{"compound": "Y₃HoN₄", "space_group": "Pm3̄m, No. 221", "method": "PBE", "remark": "doubtful: it includes the strain energy of another functional's geometry", "energy relative to the composition-weighted average of HoN and YN in their Fm3̄m forms [meV atom⁻¹]": 8.903}